{"formula": "NdIr2P2 (neodymium iridium phosphide)", "sg": "P4/nmm", "xc": "r²SCAN", "E_f [eV atom⁻¹]": -1.12}
{"formula": "Fe4Ni3 intermetallic", "sg": "P-1", "xc": "r²SCAN", "principal plasma energy ratio ħω_p,mid/ħω_p,max": 0.99, "total solar absorptance of a smooth, flat surface [%]": 35, "visible light transmittance of a film 10 nm thick [%]": 19, "negative of the ratio of the real to the imaginary part of the permittivity at 633 nm": 0.14, "633 nm reflectivity [%]": 59, "polarised reflectance contrast ΔR at 633 nm [points]": 3}
{"formula": "AgCu2SbS4", "sg": "I-42m", "xc": "r²SCANh", "E_f [eV atom⁻¹]": -0.29}
{"formula": "La3Rh4P4 (lanthanum rhodium phosphide)", "sg": "Immm", "case": "(114) surface", "xc": "r²SCAN", "WF [eV]": 3.41}
{"formula": "Ba6Rh2Au", "sg": "P-31m", "xc": "r²SCAN", "net magnetization [μ_B/atom]": 0.00}
{"formula": "KCaBi intermetallic", "sg": "P4/nmm", "xc": "G0W0@r²SCAN, with spin-orbit coupling where it matters, at 300 K", "G0W0 hole density-of-states effective mass [mₑ]": 4.44}
{"formula": "La(IO3)3", "sg": "Cc", "xc": "r²SCAN", "D_calc [g/cc]": 5.42, "decomposition energy (negative if stable) [meV per atom]": -80, "cohesive energy of the solid [eV atom⁻¹]": 3.62}
{"formula": "Zr4CoN2 (zirconium cobalt nitride)", "sg": "Cmcm", "xc": "r²SCAN", "E_f [eV atom⁻¹]": -1.25}